Computed values

trigonal Al₆PN₅ (#157) was studied in DFT-PBE, where its energy of mixing from AlN and AlP in the P63mc structure equals 120.6 meV/atom.
Within DFT-r2SCAN, orthorhombic Al₃P₂N (#36) (remark: doubtful: it includes the strain energy of another functional's geometry) is found to have an energy of mixing from AlN and AlP in the P63mc structure of 121.4 meV/atom.